Computed values

According to DFT-r2SCAN, an In atom (bonded to 5 O; 3.87 Å from the defect) at interstitial H (charge -1; as H on metal; nearest metals Zn at 1.7 Å, In at 1.9 Å, Zn at 2.9 Å, In at 2.9 Å and In at 3.4 Å) in a-InGaZnO4 (low density, 5.53 g/cc) (remark: such values missed their lab check, which had only other elements; a learned potential made the glass; usually not the lowest form at this charge) has a nuclear quadrupole interaction constant C_Q(¹¹⁵In) of 278 MHz and a η (EFG) of 0.70.